Computed values

| Crystal | Space group | System | Functional | Remark | Result |
|---|---|---|---|---|---|
| Ge | Fd3̄m, #227 | ordered substitutional alloy with As occupying 1/16 of the Ge sites, neutral Ge₁₅As supercell, space group F4̄3m, (111)[112̄] shear, all other stress components relaxed | r2SCAN | - | strain energy (at 21% shear strain) 74.1 meV/atom; strain energy (at 24.5% shear strain) 98.9 meV/atom; strain energy (at 28% shear strain) 125.8 meV/atom; strain energy (at 31.5% shear strain) 153.8 meV/atom; strain energy (at 33.2% shear strain) 167.9 meV/atom; strain energy (at 35% shear strain) 182.1 meV/atom |
| Co(CO)₂* ⟶ Co(CO)* + CO* on Al/Co-terminated CoAl(110) with a prior CO areal density of 6.6 per nm² | - | simulation cell of 0.91 nm² in the surface plane | r²SCAN+rVV10//rev-vdW-DF2 | the same calculation in rev-vdW-DF2 missed its lab check on clean surfaces' barriers; the energy of spin polarization is rev-vdW-DF2's; the program warned about an electronic state; the layer rearranges into a higher form than its reference, and a lower one may exist; the slab's lower magnetic state isn't used | activation barrier from the adsorbed reactant 1.06 eV |
| the gas-phase dissociation IrCp(PH3) → Ir(PH3) + Cp | - | - | CCSD(T)//ωB97X-D3(BJ) | not checked against measurements | bond dissociation energy at 0 K 3.26 eV |
| InSb | - | substitutional bismuth on the antimony site (BiSb) | r²SCAN+rVV10 | - | Bader charge of the Bi atom (defect charge 0) -0.44 e |
| an isolated pair of neutral Re and Os atoms | - | lowest electronic state found, head-on collision, by centre-of-mass energy | scalar-relativistic LDA | not checked against measurements; lacks spin-orbit coupling, which matters here | distance of closest approach (at 1 eV) 1.652 Å; distance of closest approach (at 3 eV) 1.619 Å; distance of closest approach (at 10 eV) 1.534 Å; distance of closest approach (at 30 eV) 1.398 Å; distance of closest approach (at 100 eV) 1.196 Å |
| initially bare 4H-SiC(11-20), after adsorbing 18.6 H per nm² | - | reaction H(g) → H(surface), 1.07 nm² cell | RPBE//r²SCAN+rVV10 | r2SCAN+rVV10 missed its lab check on metals; a rebuilt layer, which a real surface needn't reach | mean reaction energy (from zero up to this coverage) -3.14 eV |
| (111) crystal plane of beta-phase PbF₂, as a surface | - | reaction Pb(PMe3)* + PMe3(g) → Pb(PMe3)2* at a top Pb atom (originally bonded to 7 F), lateral cell area of 1.35 nm² | RPBE//r²SCAN+rVV10 | not checked against measurements; a state may be metastable; crowded by its periodic images | reaction energy of the ligand's uptake 1.24 eV |
| amorphous In-Ga-Zn oxide (In:Ga:Zn = 10:1:1) | - | O atom (bonded to 2 In and 1 Zn; 3.30 Å from the defect) at an O vacancy holding one H (charge -1; as H on metal; the missing O was bonded to 3 In and 1 Zn; nearest metals In at 2.1 Å, In at 2.1 Å, Zn at 2.2 Å, In at 2.6 Å and Zn at 3.7 Å) | r2SCAN | not checked against measurements; a learned potential made the glass; it may ionize in a larger cell; metals trap two of the electrons, and in HSE06 such forms are almost never as stable as charge +1; without the cell's charged background, about 0.2 eV higher per unit of positive charge; with the core hole its sign may differ | initial-state O 1s binding-energy shift (relative to its element's mean in the defect-free film) -0.72 eV; initial-state O 1s binding-energy shift (relative to the same atom without the defect) -0.23 eV |
| (110) surface of α-PbO2-type (Pbcn) TiO2 | - | Δμ_H2O = -1.5 eV relative to a free H2O molecule at 0 K, lowest-energy termination found | r²SCAN+rVV10 | not checked against measurements | water coverage 5.7 H2O per nm² |
| amorphous In-Ga-Zn oxide (In:Ga:Zn = 1:3:2) | - | In atom (neighbours O at 2.03, 2.15, 2.24, 2.35 and 2.53 Å; H at 1.88 Å; nearest metal Zn at 3.10 Å; 1.86 Å from the defect) at an O vacancy holding one H (charge +1; as H on metal; the missing O was bonded to 2 In and 1 Ga; nearest metals In at 1.9 Å, In at 2.1 Å, Ga at 2.8 Å, Zn at 3.3 Å and Ga at 3.4 Å) | LAK ΔSCF on r²SCAN geometries | not checked against measurements; a learned potential made the glass; without the cell's charged background, about 0.2 eV higher per unit of positive charge | core-level In 3d binding-energy shift (relative to its element's mean in the defect-free film) 0.33 eV |
| 4-atom Mn nanocluster on the CH₃-capped Si(111) surface, one CH₃ per top Si atom | - | unreacted on the surface | rev-vdW-DF2 | the same calculation in r2SCAN+rVV10 missed its lab check; rests on an intact structure that is metastable against reacting with the surface; the program warned about an electronic state; its magnetic state differs between methods | energy of the heaped or upright form less the flat-lying form 0.00 eV |
| beta-Si3N4 | P63/m | Mg on Si's site next to interstitial H, net spin 1 μB at charge 0 and 0 μB at charge -1, in a metastable form at charge -1 | HISS | such values missed their lab check | vertical emission energy if radiative (electron capture at charge 0) 4.26 eV; vertical photoionization energy (electron release from charge -1) 6.22 eV; vertical emission energy if radiative (hole capture at charge -1) 0.40 eV; vertical photoionization energy (hole release from charge 0) 2.37 eV |
| interstitial Rh in Si-rich a-SiN:H (13 at.% H) | - | midgap Fermi level | r2SCAN | not checked against measurements; the glass is a bond-switching model; no lower charge was tried | most stable charge state -1 e |
| 2H-MoTe₂:V (P63/mmc, [V] = 5.4×10²⁰ cm⁻³, 4.17% of Mo sites) | - | layered bulk, periodic dopants (q = 0), undoped r2SCAN+rVV10 cell, w/o SOC | r²SCAN on r²SCAN+rVV10 geometries | not checked against measurements | computed band gap of the undoped host 0.878 eV |
| Mg₃CdTe₄ | P4̄3m, #215 | substitutional gadolinium on the magnesium site (GdMg), ordered alloy | G₀W₀@r²SCAN + r²SCAN+rVV10 relaxation energies | the carriers may be the host's own; spin-orbit coupling matters here, and is left out; the host's gap may be too narrow; not converged with the cell's size; not checked against measurements; 4f levels left out | transition level above valence band (+1/-1) 2.83 eV |
| C replacing O, plus added H, near the interface of an amorphous Al₂O₃ layer on amorphous InGaZn₄O₇ | - | depth in a-Al₂O₃ = 0.3 Å, relative to interface 1 | r2SCAN | one site in one model; includes a wider rearrangement of the stack; not checked against measurements | binding energy (positive if bound) relative to a free H atom (charge +4 before and after) 2.00 eV; binding energy (positive if bound) relative to a free H atom (charge +3 before and after) 3.05 eV; binding energy (positive if bound) relative to a free H atom (charge +2 before and after) 1.92 eV; binding energy (positive if bound) relative to a free H atom (Fermi level at the CBM of amorphous InGaZn4O7) 2.81 eV |